Simulation summary

According to PET-MAD-S 1.6 (machine-learned potential), ZrTi5N6 (C2/m, #12) (remark: without LO-TO splitting) has a maximum zone-center phonon frequency (no LO-TO splitting) of 595 cm⁻¹.
According to PBE, a Ga_Al center (next to 6 Al, 3 Hf and 3 Nb) in HfNb3Al2C2 (P3m1, #156) (doped with 12.5% gallium) has a DOS near EF (about ±0.4 eV) of 0.355 states/eV per atom.
According to SevenNet-0 (machine-learned potential), ScZnAlO4 (R3m, #160) has a formation energy from the elements of -2.78 eV per atom.
At the BLYP level, ScTaC2 (R-3m, #166) shows a DOS near EF (about ±0.4 eV) of 0.154 states/eV per atom.
At the r²SCAN level, a S_N center (site 6 of 8) in ordered Ge0.5Si2.5N4 (Pm, #6) (1 of 24 replaced) shows a computed maximum bandgap in the neighbourhood of the Fermi energy of 3.750 eV and a computed energy gap between occupied and unoccupied states of 0.000 eV.
At the HSE06@PBE level, the (11-20) surface of Al3Sb2As (P3m1) (6.4 Å film) shows an EA of 4.69 eV.
According to PBEsol, the (11-20) surface of NaMoSO (R3m) (4.6 Å film) has a WF of 2.90 eV.
At the PBEsol level, a Sn_In center (next to 1 As and 3 P) in In2Ga4P5As (P1, #1) (1 of 4 replaced) shows a substitutional energy of 0.89 eV.
According to HSE06, a sheet of Mg2SiSe6S (R3, #146) (2 layers thick) (remark: doubtful: the step to a band edge, which was taken from another method's bands, may not hold here) has an EA of 4.63 eV.
At the r²SCAN level, Al5InP2As3Sb (Cm, #8) shows a mean atomic volume of 23.9 Å³/atom.
According to PBE, a Bi_Se center (site 1 of 3) in a sheet of PdTa2S3Se3 (1 of 9 replaced) has a DOS near EF (about ±0.4 eV) of 0.220 states/eV per atom.
At the PET-MAD-S 1.6 (machine-learned potential) level, MoReS4 (C2/m, #12) (remark: doubtful: it includes the strain energy of another functional's geometry) shows a formation energy from the elements of -0.70 eV per atom.
At the PBEsol level, Al3InGa2P2Sb4 (C2, #5) shows an isotropic aggregate VP of 4.712 km s⁻¹, a transverse elastic wave velocity in the polycrystal of 2.637 km s⁻¹ and a Debye temperature (elastic) of 292.9 K.
According to PBE, La4Hf3TiO14 (R-3m, #166) has a mh* (harmonic average over directions) of 0.715 mₑ.
At the PBE level, scheelite-type LuVO4 (I41/a) (remark: doubtful: it includes the strain energy of another functional's geometry) shows a formation energy from the elements of -2.88 eV per atom.
At the PBEsol level, a neutral V_Au center (2-fold site) in tetragonal CsAuCl3 perovskite (I4/mmm, #139) (cell size N_atoms = 30) shows a computed maximum bandgap in the neighbourhood of the Fermi energy of 1.233 eV and a computed energy gap between occupied and unoccupied states of 0.000 eV.